Computed values

−1% strained surface with H–Si–NH–Si(O)(O)–Br dimers by Quantum ESPRESSO (PBE, equivalent core) -> nitrogen 1s binding-energy shift ΔE_B -0.11 eV
BaAlSi (P63/mmc), (10-12) surface by r²SCAN+rVV10 -> surface energy per unit area 0.80 J/m2
Hg2BeF6 (I-42m) by r²SCAN+rVV10 -> density 7.32 g/cm3, cohesive energy 3.35 eV per atom
CsLaSe2 (R-3m) by r²SCAN+rVV10 -> shear elastic modulus 20 GPa, elastic modulus 50 GPa
orthorhombic Li₃OI (Cmcm, orthorhombic), (010) surface plane by r²SCAN+D4 -> surface energy per unit area 0.09 J/m2
cubic Cu₆PdIr (Fm3̄m, cubic) by DFT-r2SCAN -> net magnetization 0.00 μ_B/atom
trigonal InNiAsO₆ (P3̄1c, trigonal) by r²SCAN+rVV10 -> density 6.26 g/cm3, energy above the convex hull of competing phases -34 meV/atom, cohesive energy 4.53 eV per atom
tetragonal Th₂GeS (P4/nmm, tetragonal) by DFT-PBE -> computed VBM–CBM gap 0.00 eV
RaAuBi (P63/mmc) by r²SCAN+rVV10 -> average volume per atom 34.2 A^3/atom
KLiO (Cmce) by DFT-r2SCAN -> density 2.16 g/cm3, energy above the convex hull of competing phases 204 meV/atom, cohesive energy 3.13 eV per atom
hexagonal Hf₃InN₂ (P6₃/mmc, hexagonal), spin polarisation off by DFT-r2SCAN -> enthalpy of formation -1.37 eV per atom
Rb2LiBi (Cmcm) by r²SCAN+rVV10 -> net magnetization 0.00 μ_B/atom
monoclinic ScNaB₂O₅ (P2₁/c, monoclinic) by evGW0 from r²SCAN -> minimum vertical QP gap in eigenvalue-only self-consistent GW with fixed W (evGW0) 9.18 eV
monoclinic Au₃PdSm (Cm, monoclinic) by DFT-r2SCAN -> average volume per atom 19.2 A^3/atom
CsZr2Te3 (P-6m2) by DFT-PBEsol -> net magnetization 0.00 μ_B/atom
trigonal BaCs₃H₅ (P3̄m1, trigonal) by DFT (LDA) -> density 4.13 g/cm3
orthorhombic ScPO₄ (Cmcm, orthorhombic), spin polarisation off by DFT-r2SCAN -> enthalpy of formation -3.10 eV per atom
Pt2Si3 (P63/mmc), (0001) surface by DFT-r2SCAN -> surface energy per unit area 1.29 J/m2
Ba3BiBO3 (P-421m) by r²SCAN+rVV10 -> average volume per atom 24.6 A^3/atom
tetragonal AlOs (P4/nmm, tetragonal) by DFT-PBE -> computed VBM–CBM gap 0.00 eV; vs observed: AlOs (Pm-3m): band gap = 0 eV (a metal, no gap)
BaCo2Ge2 (I4/mmm) by DFT-r2SCAN -> enthalpy of formation -0.33 eV per atom
orthorhombic BiSn₅U₂ (Pmmm, orthorhombic) by DFT-r2SCAN -> average volume per atom 26.2 A^3/atom
tetragonal Al₄Pt₃Ba (P4/mmm, tetragonal) by DFT-r2SCAN -> average volume per atom 19.8 A^3/atom
In primary knock-on atom in AlAs strained by +2.3% by PBEsol Born-Oppenheimer dynamics -> displacement energy E_d 7.77 eV
orthorhombic Ag₂Cs₂GeS₄ (Pccm, orthorhombic) by DFT-r2SCAN -> density 4.35 g/cm3, energy above the convex hull of competing phases 24 meV/atom, cohesive energy 3.32 eV per atom
hexagonal InRhY (P6̄2m, hexagonal) by DFT-r2SCAN -> net magnetization 0.00 μ_B/atom
rhombohedral SmCsS₂ (R3̄m, rhombohedral) by r²SCAN+rVV10 -> enthalpy of formation -2.15 eV per atom
cubic ZrMg₃ (Fm3̄m, cubic) by DFT-r2SCAN -> enthalpy of formation 0.11 eV per atom
cubic Rh₂Ba (P4₃32, cubic) by DFT-PBEsol -> enthalpy of formation -0.06 eV per atom
LaNiSnH (Pnma), (001) surface, no spin by r²SCAN+rVV10 -> surface energy per unit area 1.18 J/m2
monoclinic Cd₃(OH)₆·2H₂O (C2/m, monoclinic) by r²SCAN+D4 -> computed VBM–CBM gap 2.74 eV
Heusler SnZrRh₂, (211) surface plane by DFT-r2SCAN -> workfunction 3.97 eV